compound, case, theory, remark, nuclear quadrupole coupling constant C_Q of ¹⁷O [MHz]
amorphous 3:2:1 indium-gallium-zinc oxide, "O atom (bonded to 3 In; 2.54 Å from the defect) at an O vacancy holding two H (charge 0; as two H on metals; the missing O was bonded to 1 In, 1 Ga and 1 Zn; nearest metals Ga at 1.8 Å, Zn at 1.9 Å, In at 2.2 Å, Ga at 3.2 Å and Ga at 3.5 Å)", HSE06 on r2SCAN geometries, such values missed their lab check; a learned potential made the glass, 5.95
amorphous oxide of In and Zn in the atomic ratio 5:1, "O atom (bonded to 4 In; 3.14 Å from the defect) at an O vacancy holding two H (charge 0; as two H on metals; the missing O was bonded to 3 In; nearest metals In at 1.8 Å, In at 2.2 Å, In at 2.3 Å, In at 3.1 Å and In at 3.3 Å)", HSE06 on r2SCAN geometries, such values missed their lab check; a learned potential made the glass; includes a lasting rearrangement of the glass, -2.63
amorphous phase of InGaZnO4 (3 K/ps quench), "O atom (bonded to 2 In and 2 Zn; 3.55 Å from the defect) at interstitial H (charge +1; as a hydroxyl; nearest metals Ga at 2.4 Å, Zn at 2.5 Å, In at 2.6 Å, In at 3.1 Å and Zn at 3.1 Å)", LAK on r2SCAN geometries, such values missed their lab check; a learned potential made the glass, 3.77
amorphous In-Ga-Zn oxide (In:Ga:Zn = 1:1:4), "O atom (bonded to 2 In and 2 Zn; 3.79 Å from the defect) at interstitial H (charge -1; as a hydroxyl; nearest metals Ga at 2.5 Å, Zn at 2.6 Å, Zn at 2.6 Å, Zn at 2.9 Å and Ga at 2.9 Å)", HSE06 on r2SCAN geometries, "such values missed their lab check; a learned potential made the glass; it may ionize in a larger cell; metals trap two of the electrons, and in HSE06 such forms are almost never as stable as charge +1", -2.34